We ran DFT-HSE06 on interstitial beryllium next to substitutional phosphorus on the nitrogen site in GaN (charge +1, spin 1/2, about Cs symmetry, nucleus: Ga with 4 N at 1.94 to 2.09 Å and 1 Be at 2.40 Å, 2.4 Å from the atom with the most spin, mean of 2 alike) (remark: this charge is never the stable one; the isotropic part lacks core polarization) and found that its principal value of A(⁶⁹Ga) closest to zero is -4.74 MHz, its gallium-69 hyperfine parameter along the principal axis of second-strongest coupling is -5.65 MHz and its gallium-69 hyperfine parameter along the principal axis of strongest coupling is 46.0 MHz.